Compound & Symmetry & Case & Functional & Remark & Result & measured \\
\hline
Ag$_2$PdSiO$_4$ & I$\bar{4}$m2 & - & SevenNet-l3i5 (machine-learned potential) & - & heat of formation -0.63 eV atom⁻¹ & - \\
Ba$_2$OSe & P3m1 & - & HSE06 & - & computed band gap 2.87 eV & - \\
trigermanium tetranitride & I$\bar{4}$3d & - & PBEsol & doubtful: it includes the strain energy of another functional's geometry & heat of formation -0.15 eV atom⁻¹ & Ge3N4 (phase not stated): formation enthalpy = -61.9 kJ/mol (298 K) \\
Zn$_2$GaAl$_3$O$_8$ & R$\bar{3}$m & - & MACE-MPA-0 (machine-learned potential) & without LO-TO splitting & highest-frequency Γ mode without LO–TO splitting 699 1/cm & - \\
GeIn$_2$S$_2$Te$_2$ & I$\bar{4}$m2 & - & r²SCAN & - & electronic density of states near the Fermi level (within about 0.2 eV) 0.282 states/eV per atom & - \\
Cs$_2$RbF$_3$ & I4/mmm & (110) biaxial strain, ε = -1.2% & PBE & without LO-TO splitting & highest-frequency Γ mode without LO–TO splitting 195 1/cm & - \\
HfZr2NbO8 & P-4m2 & - & PBEsol & - & cell volume per atom 10.8 Å³ per atom & - \\
Au$_2$ZnSnSe$_4$ & Aem2 & - & AM05 & doubtful: it includes the strain energy of another functional's geometry & configurational energy (I$\bar{4}$ ordering taken as zero) 43.27 meV per atom & - \\
Na$_3$LiZn$_2$S$_4$ & Imm2 & +1.6% uniaxial strain parallel to [100] & PBE & - & cell volume per atom 21.0 Å³ per atom & - \\
SnSi$_7$ & Pm & - & PET-OMat-S (machine-learned potential) & - & cell volume per atom 22.1 Å³ per atom & - \\
In$_2$GaAlO$_6$ & R3 & (11$\bar{2}$0) biaxial strain, ε = +1.5% & MACE-MPA-0 (machine-learned potential) & - & cell volume per atom 11.4 Å³ per atom & - \\
RhCuAl4 & P4/mmm & - & PBE & - & electronic density of states near the Fermi level (within about 0.2 eV) 0.466 states/eV per atom & - \\
magnesium dioxide & R$\bar{3}$m & under +5.4% shear between [1$\bar{1}$00] and [0001] & LDA & - & energy difference ΔE with respect to the unstrained lattice 5.129 meV per atom; shear stress component 3.133 GPa & - \\
silver orthothiophosphate & I$\bar{4}$2m & - & PBE & - & ρ$_{calc}$ 4.513 g cm⁻³; mean nearest-neighbour distance 2.270 Å; a-axis lattice constant 5.696 Å; lattice constant c 10.95 Å; average distance from the Ag site to its 4 nearest neighbors 2.572 Å & - \\
Ti$_2$SbAsTe$_5$ & P3m1 & - & rev-vdW-DF2 & - & computed band gap 0.00 eV & - \\
SnSSe & P6$_3$mc & - & PBE+D3(BJ) & - & cell volume per atom 22.8 Å³ per atom & - \\